| Compound | Space group | System | Method | Remark | Result |
|---|---|---|---|---|---|
| cubic diamond (C) | - | Si_C-C_i pair, +1 charge state, slightly distorted from Cs to C1 symmetry | r2SCAN | - | shortest C–C bond length at the defect 1.296 Å; total spin magnetic moment 1 μ_B |
| H2(ads) → 2 H(ads) on Al/Ni-terminated NiAl(110), I precoverage 7.5 nm⁻² | - | 0.94 nm² of surface per periodic cell | harmonic transition-state theory on rev-vdW-DF2 | this method missed its lab check on clean surfaces' barriers; getting through the layer probably has a higher barrier | log₁₀ of the forward rate constant k_f (s⁻¹) at 200 °C 4.5; log₁₀ of the forward rate constant k_f (s⁻¹) at 300 °C 5.5; log₁₀ of the forward rate constant k_f (s⁻¹) at 400 °C 6.1; common logarithm of the rate constant of the back reaction in s⁻¹ per site, at 300 °C and unit coverages 9.4; log10 γ (reaction probability per gas-phase collision with the surface, no blocking by the layer, 300 °C) -6.4 |
| As1 Ga1 | - | Ta_i, charge +2, spin 3/2, about Td symmetry, nucleus: Ga with 4 As at 2.44 to 2.48 Å, 4.72 Å from the atom with the most spin, mean of 12 alike | r2SCAN on HSE06 geometries | the isotropic part lacks core polarization; in a test radical the isotropic part was over 25% off the all-electron value | isotropic hyperfine parameter a(⁶⁹Ga) 9.42 MHz; dipolar hyperfine coupling T(⁶⁹Ga) (A∥ = A_iso + 2T) 0.56 MHz |
| beta-Si3N4 | P63/m | Cd on Si's site, charge 0, spin 1, about Cs symmetry, nucleus: N with 3 Si at 1.72 to 1.73 Å, 4.8 Å from the atom with the most spin, mean of 2 alike | PBEsol on HSE06 geometries | - | isotropic hyperfine parameter A_iso of ¹⁴N 0.90 MHz; axial part b of the ¹⁴N hyperfine interaction (A∥ = a_iso + 2b) 1.49 MHz; quadrupolar coupling constant C_Q for nitrogen-14 -1.83 MHz; spin density integrated over the atom's Voronoi cell 0.057 electrons |
| the gas-phase dissociative electron attachment e⁻ + NbCl5(NCMe) → NbCl4(NCMe) + Cl⁻ | - | NCMe: acetonitrile | PBE0-D3(BJ)//ωB97X-D3(BJ) | not checked against measurements | 0 K thermochemical threshold energy -0.68 eV |
| amorphous In-Ga-Zn oxide (In:Ga:Zn = 3:2:1) | - | O atom (bonded to 1 In, 1 Ga and 2 Zn at 1.96 to 2.32 Å), defect-free, quenched sample 3 | LAK on r2SCAN geometries | such values missed their lab check; a learned potential made the glass | ¹⁷O quadrupole coupling constant (C_Q) -1.43 MHz |
| decomposition of surface-bound HCOOH to surface-bound CHOH and oxygen adatom on Rh(100) | - | - | r2SCAN+rVV10//rev-vdW-DF2 | the same calculation in rev-vdW-DF2 missed its lab check | activation energy from the adsorbed reactant 0.82 eV; apparent activation energy relative to the gas-phase reactant -0.15 eV |
| decomposition of SiH4* to SiH3* + H* on Ru/Si-terminated RuSi(110) in the CsCl structure type, preloaded with 8.2 Cl/nm² | - | 0.97 nm² of surface per periodic cell | rev-vdW-DF2 | this method missed its lab check on clean surfaces' barriers; the layer has a lower arrangement that the search missed; the surface itself rearranges; the layer rearranges into a higher form than its reference, and a lower one may exist; the search may have missed a lower arrangement of the layer; any barrier to entering the layer is left out | apparent activation energy relative to the gas-phase reactant -0.33 eV |